Task: estimate the r2SCAN+rVV10 result for ZrO<sub>2</sub>:Mg (Pca2₁, 6.25% cation-site substitution, 3.12% of O sites vacant for charge balance) (lattice-matched to the polar phase's (111) plane under 0% biaxial strain, own minimum-energy orientation, cation disorder from a single Zr<sub>30</sub>Mg<sub>2</sub>O<sub>62</sub> SQS).
Answer: effective coordination number of Mg 5.4, average bond length of Mg 2.085 Å, effective coordination number of Zr 6.5, average bond length of Zr 2.136 Å, effective coordination number of O 3.4 and average bond length of O 2.134 Å

Q: What does r2SCAN+rVV10 give for antipolar o-Hf<sub>0.5</sub>Zr<sub>0.5</sub>O<sub>2</sub> (Pbca) with 6.25% Mg cation substitution compensated by 3.12% vacancies on the O sublattice (lattice-matched to the polar phase's (001) plane under 0% biaxial strain, own minimum-energy orientation, cation disorder from a single Hf<sub>15</sub>Zr<sub>15</sub>Mg<sub>2</sub>O<sub>62</sub> SQS)?
A: The effective coordination number of Mg is 5.5, the average bond length of Mg is 2.121 Å, the effective coordination number of Hf is 6.7, the average bond length of Hf is 2.130 Å, the effective coordination number of Zr is 6.7 and the average bond length of Zr is 2.148 Å.

Q: What does r2SCAN+rVV10 give for magnesium and silicon co-doped Al<sub>0.67</sub>Sc<sub>0.33</sub>N, hexagonal BN-like polymorph with planarity enforced, 8.33% and 8.33% of cation sites respectively (unstressed, disorder represented by a single Al<sub>24</sub>Sc<sub>16</sub>Si<sub>4</sub>Mg<sub>4</sub>N<sub>48</sub> quasirandom cell)?
A: The effective coordination number of Mg is 4.7, the average bond length of Mg is 2.104 Å, the effective coordination number of N is 4.4 and the average bond length of N is 2.004 Å.

Task: estimate the r2SCAN+rVV10 result for tetragonal (P42/nmc) Hf0.25Zr0.75O2 with Mg on 3.12% of the cation sites and compensating vacancies on 1.56% of the O sites (stress-free, one quasi-random Zr24Hf7MgO63 cell).
Answer: effective coordination number of Mg 4.9, average bond length of Mg 2.090 Å, effective coordination number of Zr 6.7, average bond length of Zr 2.154 Å, effective coordination number of Hf 6.7 and average bond length of Hf 2.141 Å